First-principles data

Formula & Symmetry & Case & Method & Work function Φ [eV] \\
\hline
BaLa$_3$ & - & film, in (11$\bar{2}$0) orientation,, approximately 11 Å thick, with Eu on the outermost Ba sites & DFT-PBEsol & 2.84 \\
Sr$_3$MgIn$_2$ & - & film, in (110) orientation,, approximately 9 Å thick, with Sn on the outermost In sites & SOGGA & 3.12 \\
Ba$_2$Pt$_2$Al & R$\bar{3}$m & (11$\bar{2}$0) surface plane, 4.4 Å thick & DFT-r2SCAN & 2.06 \\
Pd3Cu & P63/mmc & (0001) surface, 4.4 Å film & BEEF-vdW & 5.31 \\
Pd$_2$AuBi & Fm$\bar{3}$m & (110) surface plane, 9.3 Å thick & DFT-PBEsol & 4.67 \\
Pd$_3$S$_2$ & R32 & (10$\bar{1}$1) surface plane, 8.7 Å thick & optB88-vdW & 5.07 \\
YCuZn & P$\bar{6}$2m & (10$\bar{1}$0) surface plane, 18.3 Å thick & DFT-r2SCAN & 3.22 \\
Y$_5$PtTe$_4$ & I4/mmm & (110) surface plane, 6.0 Å thick & vdW-DF-cx & 3.19 \\
Sr4RhAg & C2/c & (110) surface, 14.3 Å film & optB88-vdW & 1.78 \\
In4GaTe3Se2 & R-3m & (11-20) surface, 8.4 Å film & DFT-PBEsol & 4.47 \\
CoZnSn & Ama2 & (010) surface plane, 8.1 Å thick & DFT-r2SCAN & 4.42 \\
MoO$_2$ & - & film, in (111) orientation,, approximately 8 Å thick, with S on the outermost O sites & DFT (LDA) & 5.70 \\
Hf$_5$Ga & Cmmm & (010) surface plane, 19.6 Å thick & SCAN+rVV10 & 4.26 \\
VRh$_2$Pt & Ama2 & (100) surface plane, 4.3 Å thick & r2SCAN+SOC & 5.14 \\
HfTiS2Se2 & Pm & sheet, 3 layers & DFT (LDA) & 5.77 \\
YNi$_2$Zn$_4$ & P4$_2$/mnm & (001) surface plane, 6.0 Å thick & optPBE-vdW & 4.14 \\